{"compound": "monoclinic cesium tin chloride (0 1 0) surface", "system": "SnCl termination above Cl, Cl and 2 Cs", "method": "r2SCAN+rVV10", "surface energy γ [J/m²]": 0.2}
{"compound": "Y3Au", "space_group": "Pnma", "system": "(100) surface, ending in 2 Y over Au", "method": "r²SCAN", "surface energy γ [J/m²]": 1.2}
{"compound": "barium palladium arsenide (Ba2PdAs2)", "space_group": "No. 12", "system": "(1 0 0) facet, Ba termination above As", "method": "r2SCAN+rVV10", "surface energy γ [J/m²]": 0.9}
{"compound": "yttrium vanadium oxide (Y2VO5)", "space_group": "No. 15", "system": "(1 1 0) facet, O termination above VO", "method": "r2SCAN+U", "surface energy γ [J/m²]": 0.9}
{"compound": "Er-Ru-In compound Er2RuIn", "space_group": "No. 123", "system": "(1 0 2) facet, Er termination above RuIn", "method": "r²SCAN", "surface energy γ [J/m²]": 1.3}
{"compound": "C6H8ClCuN2 (2 0 -1) surface", "space_group": "No. 15", "system": "half a layer of H termination above NH, C, C, C, H, CuC, 2 H, HCl, CH, C, N, N, C, CH, HCl, 2 H, CuC, H, C, C, C, NH, 4 H and NH", "method": "r2SCAN+rVV10", "surface energy γ [J/m²]": 0.2}
{"compound": "scandium molybdenum silicide (Sc2Mo3Si4)", "space_group": "No. 62", "system": "(1 0 0) facet, half a layer of Sc termination above Si, Mo3Si2, Si, Si, Mo3Si2, Si, 4 Sc and Si", "method": "r²SCAN", "surface energy γ [J/m²]": 2.3}
{"compound": "V2C", "space_group": "Pbcn", "system": "(010) surface, ending in V2C over V2C", "method": "r²SCAN", "surface energy γ [J/m²]": 3.5}
{"compound": "L10 FeNi", "space_group": "P4/mmm", "system": "(101) surface, ending in FeNi over FeNi", "method": "r²SCAN", "surface energy γ [J/m²]": 2.3}
{"compound": "monoclinic lanthanum tantalate (0 0 1) surface", "space_group": "No. 14", "system": "O termination above La", "method": "r²SCAN", "surface energy γ [J/m²]": 1.1}
{"compound": "cubic hafnium oxide (3 3 1) surface", "space_group": "No. 225", "system": "O termination above Hf", "method": "r²SCAN", "surface energy γ [J/m²]": 1.3}
{"compound": "RbSb2PO12S2 (0 1 1) surface", "space_group": "No. 2", "system": "Rb termination above O", "method": "r²SCAN", "surface energy γ [J/m²]": 0.2}
{"compound": "half-Heusler NiScSb (1 0 0) surface", "system": "half a layer of Ni termination above ScSb", "method": "r²SCAN", "surface energy γ [J/m²]": 1.6}
{"compound": "Tl2Cu(SeO4)2·6H2O", "space_group": "P21/c", "system": "(100) surface, ending in 2 O over Tl", "method": "r²SCAN", "surface energy γ [J/m²]": 0.2}
{"compound": "Y-Fe-Ga compound YFe6Ga6", "space_group": "No. 71", "system": "(0 1 1) facet, half a layer of Fe termination above 2 Ga", "method": "r²SCAN", "surface energy γ [J/m²]": 1.9}
{"compound": "Ti2NbC2", "space_group": "C2/c", "system": "(131) surface, ending in Ti2NbC2 over Ti2NbC2", "method": "r²SCAN", "surface energy γ [J/m²]": 2.0}